Simulation summary

Task: estimate the DFT-PBEsol result for a neutral Ge vacancy (site 3 of 7) in SnGe13 in Imm2 (28-atom cell) (remark: doubtful: a label or description may not fit the structure that was computed).
Answer: mean density of states in a window of roughly ±0.4 eV centred on EF 0.229 states/eV per atom

Q: What does DFT (LDA) give for monoclinic Y4SiPSe2 in P2/m, #10?
A: The mean density of states in a window of roughly ±0.4 eV centred on EF is 0.262 states/eV per atom.

Q: What does r2SCAN+SOC give for a neutral native Pt interstitial in hexagonal PdPtGe in P6_3mc, #186 (supercell size: 36 atoms)?
A: The mean density of states in a window of roughly ±0.4 eV centred on EF is 0.339 states/eV per atom.

Task: estimate the rVV10 result for Mn substituting for Mo in hexagonal MoAl5 in P6_322, #182 (site fraction 1/6).
Answer: mean density of states in a window of roughly ±0.4 eV centred on EF 0.226 states/eV per atom

Q: What does r2SCAN+D3(BJ) give for hexagonal NbMo3Se8 in P-6m2, #187?
A: The mean density of states in a window of roughly ±0.4 eV centred on EF is 0.222 states/eV per atom.

Q: What does DFT-r2SCAN give for hexagonal Ta4NbVN6 in P-6, #174?
A: The mean density of states in a window of roughly ±0.4 eV centred on EF is 0.156 states/eV per atom.

Q: What does vdW-DF-cx give for a neutral In-site vacancy in cubic Ti6InBi in Pm-3, #200 (supercell size: 32 atoms)?
A: The mean density of states in a window of roughly ±0.4 eV centred on EF is 1.583 states/eV per atom.

Task: estimate the r2SCAN+SOC result for Sn substituting for In in tetragonal ordered In0.25Ga0.25Al0.5Sb in P-42m, #111 (site fraction 1/6).
Answer: mean density of states in a window of roughly ±0.4 eV centred on EF 0.397 states/eV per atom